1. Ni-doped Σ3 (111)[1-10] coherent twin grain boundary of fcc Cu, replacing Cu, 6.02 solute atoms per nm²: PBEsol + Landauer transport (remark: the same calculation in r2SCAN missed its lab check on pure metals' clean boundaries; the solute hardly binds there; the solute's site lies off the boundary plane; may not be converged) specific resistance added to the clean boundary's 0.137 fΩ m², specific resistance 0.164 fΩ m², mean electron reflection probability 15.4 %, Landauer conductance per area 0.9424 ×10¹⁵ S/m²
2. O solute at the Σ19(116)[1-10] symmetric tilt GB in bcc W, interstitial segregant, 3.23 atoms/nm² of boundary: r2SCAN + Landauer transport (remark: this method missed its lab check on pure metals' clean boundaries; the functionals differ widely on the added resistance; may not be converged) specific resistance added to the clean boundary's 0.010 fΩ m², specific resistance 1.31 fΩ m², mean electron reflection probability 53.4 %, Landauer conductance per area 0.4086 ×10¹⁵ S/m²